DFT results

crystal & symmetry & system & theory & remark & result \\
\hline
orthorhombic HfZrTi6Ge4 & Amm2, No. 38 & - & MS-PBEl & - & DOS near E_F (about ±0.4 eV) 0.943 states/eV per atom; enthalpy of mixing ΔH_mix from the I4mm end members ZrTi3Ge2 and HfTi3Ge2 0.290 meV per atom \\
6R-TaS2 & R3m, No. 160 & nitrogen on the sulfur site (site 1 of 4), sublattice concentration 1/16 & BEEF-vdW & doubtful: the cells may differ in a second way, such as a distortion that only some of them made, so their differences needn't come from the stated change & DOS near E_F (about ±0.4 eV) 0.497 states/eV per atom \\
trigonal ZrTaSe2Te2 & P-3m1, No. 164 & neutral antisite tantalum on the tellurium sublattice, 24-atom supercell & optB88-vdW & - & DOS near E_F (about ±0.4 eV) 0.464 states/eV per atom \\
rhombohedral Sc3Fe8Ga & R3m, No. 160 & platinum on the iron site (site 2 of 4), x_Pt = 12.5% & BLYP & - & DOS near E_F (about ±0.4 eV) 0.844 states/eV per atom; spin polarization ratio near the Fermi energy -20.23 %; total magnetic moment per cell 11.13 μB; maximum local spin moment 1.738 μB \\
1T-ZrTe2 & P-3m1, No. 164 & platinum on the zirconium site, sublattice concentration 1/9 & HSE06 & doubtful & DOS near E_F (about ±0.4 eV) 0.175 states/eV per atom \\
monoclinic WTaPt2 & C2/m, No. 12 & - & GGA-PBEsol & - & DOS near E_F (about ±0.4 eV) 0.651 states/eV per atom \\
tetragonal Pt3Al & P4/mbm, No. 127 & gold on the platinum site (site 2 of 3), sublattice concentration 1/24 & TM & - & DOS near E_F (about ±0.4 eV) 0.502 states/eV per atom \\
cubic La3ScO & Pm-3m, No. 221 & - & HSE06 & - & DOS near E_F (about ±0.4 eV) 0.755 states/eV per atom \\
rhombohedral Y8GaP3Se4 & R-3m, No. 166 & tellurium on the selenium site (site 2 of 2), sublattice concentration 1/8 & HSE12s & - & DOS near E_F (about ±0.4 eV) 0.246 states/eV per atom \\
Zr6C2NSe3 & C2/m & I substituting for Se (site 1 of 2), 1 in 9 & HSE06 & - & DOS near E_F (about ±0.4 eV) 0.357 states/eV per atom \\
tetragonal Y2PdGa7 & P-4m2, No. 115 & cadmium on the gallium site (site 2 of 5), sublattice concentration 1/28 & vdW-DF3-opt1 & - & DOS near E_F (about ±0.4 eV) 0.314 states/eV per atom \\
cubic Ti3Sn & Pm-3m, No. 221 & aluminum on the tin site, sublattice concentration 1/8 & rev-vdW-DF2 & - & DOS near E_F (about ±0.4 eV) 1.482 states/eV per atom \\
monoclinic TaNbMoP3 & Cm, No. 8 & - & HSE06 & - & DOS near E_F (about ±0.4 eV) 0.322 states/eV per atom \\
trigonal Co5Ni2Ge4 & P3m1, No. 156 & gallium on the cobalt site (next to 7 Co, 6 Ge and 1 Ni), sublattice concentration 1/15 & GGA-PBEsol & - & DOS near E_F (about ±0.4 eV) 0.862 states/eV per atom; spin polarization ratio near the Fermi energy -24.46 %; total magnetic moment per cell 5.808 μB; maximum local spin moment 1.045 μB \\
triclinic Cs2AuCdO & P-1, No. 2 & neutral vacant cesium site (3-fold site), 30-atom supercell & r²SCAN+SOC & - & DOS near E_F (about ±0.4 eV) 0.148 states/eV per atom \\
hexagonal YScPt4Al2 & P-6m2, No. 187 & neutral vacant aluminum site, 32-atom supercell & GGA-PBEsol & - & DOS near E_F (about ±0.4 eV) 0.486 states/eV per atom \\
ZrNi6Ge6 & P-31m & Ga substituting for Ge (site 2 of 3), 1 in 18 & optB88-vdW & - & DOS near E_F (about ±0.4 eV) 0.641 states/eV per atom \\
Ti2Ru6B & Fm-3m & - & LAK & - & DOS near E_F (about ±0.4 eV) 1.018 states/eV per atom \\
trigonal Hf6CoP2 & P31m, No. 157 & molybdenum on the hafnium site (14-fold site), sublattice concentration 1/18 & r²SCAN & - & DOS near E_F (about ±0.4 eV) 0.628 states/eV per atom \\
tetragonal Mn5FeNi4 & P4/m, No. 83 & - & r²SCAN+rVV10 & - & DOS near E_F (about ±0.4 eV) 0.390 states/eV per atom; spin polarization ratio near the Fermi energy -20.11 %; maximum local spin moment 3.768 μB \\
cubic MgNi3B & Pm-3m, No. 221 & neutral antisite nickel on the magnesium sublattice, 35-atom supercell & r²SCAN & doubtful: the average over energy may be far from the value at the Fermi level itself, and can even change the other way & DOS near E_F (about ±0.4 eV) 0.631 states/eV per atom \\
orthorhombic FeRuPd2Ni4B4 & Amm2, No. 38 & - & BEEF-vdW & - & DOS near E_F (about ±0.4 eV) 0.760 states/eV per atom; spin polarization ratio near the Fermi energy -13.24 %; maximum local spin moment 2.397 μB \\
IrIn6 & P4/mmm & - & SCAN+rVV10 & - & DOS near E_F (about ±0.4 eV) 0.427 states/eV per atom \\
orthorhombic Sc3Se & Pnma, No. 62 & lanthanum on the scandium site (14-fold site), sublattice concentration 1/24 & GGA-PBEsol & - & DOS near E_F (about ±0.4 eV) 1.085 states/eV per atom \\